{"compound": "initially bare rutile GeO2(110), after replacing 2.8 O per nm² by S", "system": "1.07 nm² cell", "method": "r²SCAN+rVV10", "remark": "sensitive to the slab's thickness", "mean Bader charge (added S bonded to 2 Ge) [e]": -0.79, "mean S-Ge bond length (added S bonded to 2 Ge) [Å]": 2.202}
{"compound": "(001) surface of anatase TiO2, initially clean, following adsorption of 7.0 HBr nm⁻²", "system": "1.28 nm^2 surface supercell", "method": "r²SCAN+rVV10", "remark": "a rebuilt layer, which a real surface needn't reach; the starting surface has a lower form", "mean Bader charge (added H bonded to 1 O) [e]": 0.62, "mean H-O bond length (added H bonded to 1 O) [Å]": 0.982}
{"compound": "Mo(100) surface carrying 1.3 adsorbed bromine atoms per nm², with no termination before adsorption", "system": "0.79 nm^2 surface supercell", "method": "r²SCAN+rVV10", "remark": "a rebuilt layer, which a real surface needn't reach; r2SCAN+rVV10's magnetism here may be an artefact", "mean Bader charge (added Br bonded to 4 Mo) [e]": -0.64, "mean Br-Mo bond length (added Br bonded to 4 Mo) [Å]": 2.867}
{"compound": "Ag(111) surface carrying 4.6 adsorbed nitrogen atoms per nm², with no termination before adsorption", "system": "0.86 nm^2 surface supercell", "method": "r²SCAN+rVV10", "remark": "a rebuilt layer, which a real surface needn't reach", "mean Bader charge (added N bonded to 4 Ag) [e]": -0.98, "mean N-Ag bond length (added N bonded to 4 Ag) [Å]": 2.116}
{"compound": "pristine GaAs(110) after adsorption of 0.7 HCl/nm²", "system": "1.35 nm^2 surface supercell", "method": "r²SCAN+rVV10", "mean Bader charge (added H bonded to 1 As) [e]": -0.20, "mean H-As bond length (added H bonded to 1 As) [Å]": 1.510}
{"compound": "fluorinated monoclinic-phase HfO2(-111) in a rearranged configuration with surface fluorine, at an adsorbed HF loading of 6.1/nm²", "system": "1.31 nm^2 surface supercell", "method": "r²SCAN+rVV10", "remark": "a rebuilt layer, which a real surface needn't reach", "mean Bader charge (added H bonded to 1 O) [e]": 0.68, "mean H-O bond length (added H bonded to 1 O) [Å]": 1.006}
{"compound": "initially clean α-MoO3(010) surface after adsorption of 7.0 HF molecules per nm²", "system": "1.29 nm^2 surface supercell", "method": "r²SCAN+rVV10", "remark": "a rebuilt layer, which a real surface needn't reach; the slab may be too thin", "mean Bader charge (added H bonded to 1 O) [e]": 0.66, "mean H-O bond length (added H bonded to 1 O) [Å]": 0.990}
{"compound": "hydroxylated monoclinic ZrO2(001), with 7.5 bridging OH per nm², after replacing 5.6 OH per nm² by F", "system": "1.07 nm² cell", "method": "r²SCAN+rVV10", "mean Bader charge (added F bonded to 2 Zr) [e]": -0.77, "mean F-Zr bond length (added F bonded to 2 Zr) [Å]": 2.140}